First-principles data

## Be2 N2 Sr1 (space group #140), substrate: SrTiO3(001)
r2SCAN+rVV10 results
misfit strain for the best simple lattice match to SrTiO3(001): 1.5 %
lattice mismatch strain on SrTiO3(001) (best symmetry-preserving match): 1.5 %
ε_misfit for the best simple lattice match to SrTiO3(001) without symmetry breaking: 1.5 %
minimum matching area on SrTiO3(001) within 2% lattice mismatch: 30 Å²